FeCo4Al5 (P4/mmm), neutral Co vacancy (site 1 of 2), 40-atom cell by DFT-PBEsol → density of states within about 0.4 eV of the Fermi level 0.593 states/eV per atom, spin polarisation near the Fermi level -12.30 %, net spin moment of the cell 0.882 μB, largest spin moment on one atom 0.404 μB
In3AlP2Sb2 (Cmm2), As substituting for Sb, 1 in 8 by DFT (LDA) (remark: doubtful: it includes the strain energy of another functional's geometry) → substitution energy -0.44 eV
Ga2Al5P4As3 (R3m), V(Al) (q = 0) defect (site 1 of 5), periodic cell with 42 atoms by PBEsol+D3(BJ) (remark: doubtful: the moment doesn't fit the electron count, so bands are partly filled on this k-mesh) → net spin moment of the cell 1.271 μB, largest spin moment on one atom 0.147 μB
Ta3MnRu2(110) surface (P4/mmm), 8.6 Å thick film by hybrid DFT (HSE06) → density of states within about 0.2 eV of the Fermi level 0.506 states/eV per atom
CdHg2SSe2 (Cm), Te substituting for S, 1 in 6 by DFT (r2SCAN) → lattice constant a 7.489 Å, lattice constant b 12.96 Å, lattice constant c 7.078 Å, mean distance from the doped site to its 4 nearest neighbours 2.788 Å, change in volume per atom 1.862 %
Ta5VCN5 (P3m1) by OFR2 → density of states within about 0.4 eV of the Fermi level 0.300 states/eV per atom
ZrAuZn2(110) surface (F-43m), 4.5 Å thick film by DFT (r2SCAN) → density of states within about 0.2 eV of the Fermi level 0.678 states/eV per atom
PtNi3Cu2Al4 (P3m1) by EAM (force field) → elastic constant C44 22.07 GPa, Poisson's ratio (Hill average) 0.403, longitudinal speed of sound in a polycrystal 4.138 km/s, transverse speed of sound in a polycrystal 1.671 km/s, elastic Debye temperature 229.3 K
VCoAs (Pnma), (001) surface, 3.4 Å film by DFT-PBEsol (remark: doubtful) → magnetic moment 0.06 μB/atom
La2CdZnAs2O2 (P-4m2), neutral F interstitial, 32-atom cell, from the pure elements by r2SCAN+rVV10 (remark: doubtful: the cell, or its vacuum, may be too small for this result) → formation energy -2.34 eV
Ag4Zn5 (I4/mmm) by DFT-PBEsol (remark: without LO-TO splitting) → highest zone-center phonon 184 cm-1
Mg3Te2Se (Immm) by HSE12 (remark: doubtful) → electron effective mass 0.24 m_e
CaCu4Zn2, thin (101)-oriented layer, ~8 Å thick, indexed on the ordered crystal's axes, outermost Cu replaced by Mn by DFT (r2SCAN) → density of states within about 0.2 eV of the Fermi level 0.556 states/eV per atom, spin polarisation near the Fermi level -8.37 %, largest spin moment on one atom 4.230 μB
Cu2Sn3(0001) surface (R-3c), 7.9 Å thick film by HISS → theoretical band gap 0.00 eV
Ge2N2O (Cm), Zn(Ge) defect, substituted fraction x = 1/12 by hybrid DFT (HSE06) → substitution energy 4.46 eV
Ti2Co3IrPt2 (C2/m) by DFT (r2SCAN) (remark: doubtful) → mean distance from Ir to its 12 nearest neighbours 2.672 Å, mean distance from Pt to its 12 nearest neighbours 2.672 Å
ScPd2Sn, (10-10) film, about 12 Å thick (on the ordered crystal's own axes) by DFT-PBEsol → lattice constant a 4.455 Å, lattice constant b 8.449 Å, mean distance to the nearest neighbour 2.647 Å, height between the outermost atoms 10.04 Å
HfV3O8 (Cm), Vac(V) (q = 0) defect (site 1 of 3), periodic cell with 36 atoms by DFT-PBEsol → density of states within about 0.4 eV of the Fermi level 0.294 states/eV per atom, spin polarisation near the Fermi level 57.14 %, net spin moment of the cell 4 μB, largest spin moment on one atom 0.762 μB
V3P (I-4), H(i) (q = 0) defect, periodic cell with 32 atoms by DFT (r2SCAN) → density of states within about 0.4 eV of the Fermi level 0.755 states/eV per atom
Sr2Pd2In3 (C2/m) by PET-MAD-S 1.6 (machine-learned potential) → volume 25.0 Å³/atom
ScHfIrPd (F-43m) by DFT-PBEsol → elastic constant C44 66.81 GPa, Poisson's ratio (Hill average) 0.389, longitudinal speed of sound in a polycrystal 4.248 km/s, transverse speed of sound in a polycrystal 1.813 km/s, elastic Debye temperature 236.9 K
SrRhNiGa2 (I-4m2), (100) surface, 8.2 Å film by hybrid DFT (HSE06) → theoretical band gap 0.00 eV
SrGe2 (R-3m) by DFT-PBEsol → shear modulus (Hill average) 32.47 GPa, Young's modulus (Hill average) 80.45 GPa, elastic constant C11 96.62 GPa, elastic constant C12 32.86 GPa, elastic constant C13 29.47 GPa, elastic constant C33 86.02 GPa
AuCu3-type UPb3 (Pm-3m), neutral U vacancy, 32-atom cell by DFT-PBEsol (remark: not the ground state) → density of states within about 0.4 eV of the Fermi level 1.873 states/eV per atom, spin polarisation near the Fermi level 62.34 %, net spin moment of the cell 17.79 μB, largest spin moment on one atom 2.412 μB